DFT results

We ran LDA on Ge substituting for Al (site 4 of 4) in In3Al4As4Sb3 [Cm] (1 in 12) (remark: doubtful: it includes the strain energy of another functional's geometry) and found that its substitution energy E_sub is 1.00 eV.
We ran r²SCAN on Lu substituting for Cd in zinc-blende CdS [F-43m] (1 in 16) (remark: doubtful) and found that its substitution energy E_sub is -1.87 eV.
When Ga substituting for Zn in YSc2Pd4Zn [R-3m] (1 in 4) is calculated with r²SCAN, the substitution energy E_sub is -0.29 eV.
When an Ag-for-Ge substitution (Ag_Ge) in Ge3 Y5 [P6_3/mcm, #193] (1 in 12) is calculated with vdW-DF2 (remark: doubtful: it includes the strain energy of another functional's geometry), the substitution energy E_sub is 1.71 eV.
When a Cd-for-Au substitution (Cd_Au) in Au4 Ti1 Zn3 [P4/mmm, #123] (1 in 16) is calculated with GGA-PBEsol, the substitution energy E_sub is 0.47 eV.
We ran r²SCAN on a Pb-for-Al substitution (Pb_Al) in Al1 Cr1 S4 Zn1 [Imma, #74] (1 in 4) and found that its substitution energy E_sub is 3.42 eV.
We ran mBEEF on In substituting for Mg in MgZnGaAl2 [I4mm] (1 in 5) (remark: doubtful: it includes the strain energy of another functional's geometry) and found that its substitution energy E_sub is 0.56 eV.
We ran GGA-PBEsol on a Rb-for-Ba substitution (Rb_Ba) in ordered Ba0.5Sr0.5Hf0.5Zr0.5O3 [P2_1, #4] (1 in 4) and found that its substitution energy E_sub is 4.59 eV.
When substitutional Ni (Ni_Ta) in alpha-tantalum (1 in 32) is calculated with LDA (remark: doubtful: it includes the strain energy of another functional's geometry), the substitution energy E_sub is 0.08 eV.
When a Cl-for-Se substitution (Cl_Se) (site 3 of 3) in Pt1 S1 Se3 Ta1 [P3m1, #156] (1 in 12) is calculated with MACE-MPA-0 (machine-learned potential) (remark: doubtful: it includes the strain energy of another functional's geometry), the substitution energy E_sub is 0.06 eV.
When a Cl-for-O substitution (Cl_O) in K2 O3 Pb2 [I2_13, #199] (1 in 12) is calculated with r²SCAN, the substitution energy E_sub is 1.27 eV.
We ran rev-vdW-DF2 on a Cl-for-N substitution (Cl_N) (site 1 of 2) in C1 Hf4 N2 [I-4m2, #119] (1 in 10) (remark: doubtful: it includes the strain energy of another functional's geometry) and found that its substitution energy E_sub is 4.08 eV.
When Fe substituting for Mn in TiMnCoSn [F-43m] (1 in 8) is calculated with r²SCAN, the substitution energy E_sub is -1.84 eV.
We ran r2SCAN+D3(BJ)-ATM on S substituting for As in CuZnAs [Cmc21] (1 in 8) and found that its substitution energy E_sub is 0.11 eV.
We ran PET-OMat-S (machine-learned potential) on a Hf-for-Zr substitution (Hf_Zr) (site 1 of 2) in Mo3 N6 Nb1 Zr2 [P312, #149] (1 in 6) and found that its substitution energy E_sub is -0.15 eV.
When a Ge-for-Si substitution (Ge_Si) in B2 Rh5 Sc2 Si1 [P4/mbm, #127] (1 in 4) is calculated with GGA-PBEsol, the substitution energy E_sub is 0.55 eV.
When Ti substituting for Co in MnCo2Ge [Fm-3m] (1 in 16) is calculated with MACE-MPA-0 (machine-learned potential), the substitution energy E_sub is 0.04 eV.
When a Hf-for-Sc substitution (Hf_Sc) in Ir1 Ru1 Sc1 Zr1 [F-43m, #216] (1 in 8) is calculated with GGA-PBEsol, the substitution energy E_sub is 0.16 eV.
When an Au-for-Ti substitution (Au_Ti) in dititanium carbide [I4_1/amd, #141] (1 in 16) is calculated with r²SCAN, the substitution energy E_sub is 2.68 eV.
We ran HSE on Pt substituting for Mn in Sr3MnN3 [Cmcm] (1 in 4) (remark: doubtful: it includes the strain energy of another functional's geometry) and found that its substitution energy E_sub is 1.93 eV.
We ran r2SCAN+rVV10 on a Cd-for-Si substitution (Cd_Si) in modified spinel magnesium orthosilicate (1 in 8) (remark: doubtful: the cell isn't fully relaxed) and found that its substitution energy E_sub is 9.69 eV.
When a H-for-O substitution (H_O) (4-fold site) in fergusonite yttrium niobate [C2/c, #15] (1 in 16) is calculated with SCAN (remark: doubtful: it includes the strain energy of another functional's geometry), the substitution energy E_sub is 5.32 eV.
We ran GGA-PBEsol on a Sn-for-Bi substitution (Sn_Bi) (site 1 of 2) in ordered Sc2As0.5Sb0.5Bi [P2/m, #10] (1 in 8) and found that its substitution energy E_sub is 0.62 eV.
When a Sn-for-Mo substitution (Sn_Mo) in Mo2GaC MAX phase [P6_3/mmc, #194] (1 in 16) is calculated with PET-MAD-S 1.6 (machine-learned potential), the substitution energy E_sub is 2.48 eV.